Computed values

Formula; System; Theory; Remark; Result
Sb in place of Si at the interface of Ti5Si3(10-11) on Si(001); 1.69×10¹⁴ per cm²; hybrid DFT (HSE06); "the contact is strongly strained; an idealized interface; the same calculation in r2SCAN failed its lab check"; "ΔE_seg (bulk Si → interface) -0.71 eV; energy of segregation to the interface from within Ti5Si3 -0.48 eV; partition energy ΔE_part (Ti5Si3 − Si) -0.23 eV"
SiO2/Si(001):As_Si, interface site, graded model; 0.84·10¹⁴ at./cm²; DFT (r2SCAN); "a nearly equal site gives another shift; an idealized interface; this method failed its lab check"; ΔE_seg (bulk Si → interface) -0.13 eV
Er3Si5(11-21)/Si(001) interface with Pt substituted for Er; 0.42·10¹⁴ at./cm²; DFT (r2SCAN); "another sort of site lies lower; an idealized interface; this method failed its lab check"; "energy of segregation to the interface from within Er3Si5 -0.44 eV; Schottky barrier height change for electrons relative to the clean interface 0.03 eV"
substitutional Al on the Ge site at the NiGe(101)/Ge(111) interface; 1.79·10¹⁴ at./cm²; DFT (r2SCAN); "an idealized interface; this method failed its lab check"; "ΔE_seg (bulk Ge → interface) -1.02 eV; energy of segregation to the interface from within NiGe -0.26 eV; partition energy ΔE_part (NiGe − Ge) -0.77 eV; Schottky barrier height change for electrons relative to the clean interface 0.03 eV"
Se in place of Ge or Si at the interface of CoSi2(001) on Si0.5Ge0.5(001); 1.62×10¹⁴ per cm²; hybrid DFT (HSE06); "the contact is strongly strained; a lone dopant may differ; an idealized interface; the same calculation in r2SCAN failed its lab check"; "energy of segregation to the interface from within Si0.5Ge0.5 -1.49 eV; energy of segregation to the interface from within CoSi2 -0.82 eV; energy of partitioning from Si0.5Ge0.5 into CoSi2 -0.67 eV"
Se_Ge or Se_Si at the Ge/Si(001) interface; 0.84·10¹⁴ at./cm²; DFT (r2SCAN); -; "ΔE_seg (bulk Si → interface) 0.08 eV; ΔE_seg (bulk Ge → interface) -0.09 eV"
NiSi2(001)/Si(001) interface with S substituted for Si; 1.69·10¹⁴ at./cm²; hybrid DFT (HSE06); "a lone dopant may differ; an idealized interface; the same calculation in r2SCAN failed its lab check"; "ΔE_seg (bulk Si → interface) -0.83 eV; energy of segregation to the interface from within NiSi2 -0.69 eV; partition energy ΔE_part (NiSi2 − Si) -0.14 eV; Schottky barrier height change for electrons relative to the clean interface 0.00 eV"
GeO2/Ge(001) heterojunction with Sn replacing an interfacial Ge atom; 1.55·10¹⁴ at./cm²; hybrid DFT (HSE06); "an idealized interface; this method failed its lab check"; "ΔE_seg (bulk Ge → interface) -0.07 eV; electron potential energy step due to the dopant, GeO2 side minus Ge side 0.01 eV"